Simulation summary

r2SCAN+rVV10 + harmonic transition-state theory on rescaled r2SCAN geometries and vibrations gives P migration by the interstitial mechanism in MoSi2 (I4/mmm) (on the way P takes a site of Si and pushes that atom out, in the fastest direction, along [001]) (remark: not checked against measurements; most of the impurity would be trapped at vacancies, so a measured diffusivity would be lower) a log10 diffusivity (m²/s, T = 100 °C) of -23.9, a log10 diffusivity (m²/s, T = 400 °C) of -15.9, a log10 diffusivity (m²/s, T = 800 °C) of -12.2, an activation energy for diffusion from the Arrhenius slope at 400 °C of 1.33 eV and a base-10 logarithm of the Arrhenius prefactor for diffusion in m²/s at 400 °C of -6.0.

r2SCAN+rVV10 + harmonic transition-state theory on rescaled r2SCAN geometries and vibrations predicts that I interstitial migration in PtAl2 (Fm-3m) (stable configuration: substitutional I on the Pt sublattice plus the ejected Pt atom) (remark: not checked against measurements; the lowest interstitial has a host atom off its site, which may take a high barrier to reach; in the undisturbed crystal it would dissolve less, bind to vacancies much more strongly and perhaps move faster) has a log10 diffusivity (m²/s, T = 100 °C) of -41.2, a log10 diffusivity (m²/s, T = 400 °C) of -25.6, a log10 diffusivity (m²/s, T = 800 °C) of -18.5, an activation energy for diffusion from the Arrhenius slope at 400 °C of 2.59 eV and a base-10 logarithm of the Arrhenius prefactor for diffusion in m²/s at 400 °C of -6.3.

r2SCAN+rVV10 + harmonic transition-state theory on rescaled r2SCAN geometries and vibrations predicts that Ar interstitial migration in TiC (Fm-3m) (stable configuration: substitutional Ar on the C sublattice plus the ejected C atom) (remark: not checked against measurements; the lowest interstitial has a host atom off its site, which may take a high barrier to reach; the small cell strains the saddle, raising its energy; a lower path may have been missed; most of the impurity would be trapped at vacancies, so a measured diffusivity would be lower) has a log10 diffusivity (m²/s, T = 100 °C) of -83.1, a log10 diffusivity (m²/s, T = 400 °C) of -48.9, a log10 diffusivity (m²/s, T = 800 °C) of -33.1, an activation energy for diffusion from the Arrhenius slope at 400 °C of 5.67 eV and a base-10 logarithm of the Arrhenius prefactor for diffusion in m²/s at 400 °C of -6.5.